| Compound | Case | Theory | Remark | Total energy of the corresponding bulk phase relative to the bulk m-phase (P21/c) [meV per cation] |
|---|---|---|---|---|
| Pca2_1 HfO2 (011) slab in vacuum (8 cation layers) | polarization along c, chlorine substituted for oxygen 2:1 on both surfaces, 1 O replaced per surface per 37 Å² cell | one-shot HSE06 on r2SCAN+rVV10 orbitals and geometries | not checked against measurements | 71.9 |
| Pbcn ZrO2 (001) slab in vacuum (6 cation layers) | hkl in the 5.0 × 5.6 × 5.2 Å cell setting, 2 H2O/28 Å² adsorbed on each face | HSE06 on r2SCAN+rVV10 geometries | not checked against measurements | 112.1 |